HSE06 with independent particles gives rutile FeF2 [P42/mnm] (wavelength: 193) an absorption coefficient α at λ = 193 nm from the HSE06 band structure of 3.70 per μm, an ε_∞ (HSE06-IPA) of 2.28 and a V_d (HSE06 bands) of 68.1.